* calcite-type FeBO3 (R-3c), NSP calculation: LDA (remark: doubtful: it includes the strain energy of another functional's geometry) energy relative to the ferromagnetic start -454.9 meV per Fe atom